Calculated properties

1. B2 RuGa [No. 221], cell and coordinates from the r²SCAN meta-GGA: HSE06 v_F (Fermi-surface average) 8.43 ×10⁵ m/s
2. quartz (SiO₂) [No. 154], hafnium–oxygen defect pair (Hf_Si–Oᵢ), charge -2, atom: Si with 5 O at 1.68 to 1.75 Å, 1.4 Å from the defect: r2SCAN ΔSCF (remark: such values missed their lab check; the frozen core may make Si's shifts 10 to 20% too large) ΔE_B(Si 2p) relative to the perfect crystal -2.51 eV, initial-state component of the silicon 2p XPS chemical shift, referenced to the defect-free host -2.17 eV, final-state relaxation contribution to the Si 2p BE shift from the perfect-lattice value -0.34 eV